Computed values

| Compound | Space group | System | Theory | Remark | Result |
|---|---|---|---|---|---|
| beta-Ga2O3 | C2/m | Be_Ga–Ge_Ga pair, charge 0, on the Ga site with 4 O at 1.84 to 1.87 Å, atom: Be with 4 O at 1.64 to 1.78 Å, part of the defect | r²SCAN | - | Bader charge of Be (ground state) 1.75 e |
| NiSi | Pnma | Be on Si's site | r²SCAN | - | Bader charge of Be 1.48 e; magnetic moment of Be 0 μB; relaxation volume -4.4 Å³; shortest Be-Ni distance 2.25 Å; shortest Be-Si distance 2.56 Å |
| wurtzite BeO | P6_3mc | F_O–F_O pair, charge 0 | r²SCAN | leaves out electrons in basins with no nucleus | Bader charge of Be (one atom 1.4 Å from the defect's centre) 1.62 e; Bader charge of Be (one atom 2.0 Å from the defect's centre) 1.74 e; Bader charge of Be (one atom 2.1 Å from the defect's centre) 1.73 e; Bader charge of Be (one atom 2.2 Å from the defect's centre, the lower in value of 2 sorts there) 1.64 e; Bader charge of Be (one atom 2.2 Å from the defect's centre, the higher in value of 2 sorts there) 1.73 e; Bader charge of O (mean over 2 atoms 2.4 Å from the defect's centre) -1.71 e |
| ZB InP | - | Be_In–P_In pair, charge -1, atom: Be with 4 P at 2.22 Å, part of the defect | r²SCAN | - | Bader charge of Be (ground state) 1.56 e |
| TiB2 | P6/mmm | Be_i migration | r²SCAN | - | Bader charge of Be (in the lowest state) 1.42 e; magnetic moment of Be (in the lowest state) 0 μB; relaxation volume (in the lowest state) 11.9 Å³; shortest Be-B distance (in the lowest state) 1.79 Å |
| TiSi2 | Fddd | Be_Ti defect | r²SCAN | - | Bader charge of Be 1.40 e; magnetic moment of Be 0 μB; shortest Be-Si distance 2.44 Å; shortest Be-Ti distance 2.94 Å |